Computed values

chromium–niobium neutral-atom pair in isolation, lowest electronic state found, relative to the separate atoms; scalar-relativistic MP2 (remark: not checked against measurements); interaction energy (0.8 Å apart): 290.6 eV; interaction energy (0.9 Å apart): 163.1 eV; interaction energy (1 Å apart): 92.03 eV; interaction energy (1.1 Å apart): 50.46 eV
an isolated pair of neutral Fe and W atoms, lowest electronic state found, relative to the separate atoms; scalar-relativistic ωB97M-V (remark: not checked against measurements; lacks spin-orbit coupling, which matters here); interaction energy (1 Å apart): 124.9 eV; interaction energy (1.1 Å apart): 72.60 eV; interaction energy (1.2 Å apart): 41.44 eV; interaction energy (1.3 Å apart): 23.01 eV; interaction energy (1.4 Å apart): 12.39 eV; interaction energy (1.5 Å apart): 6.495 eV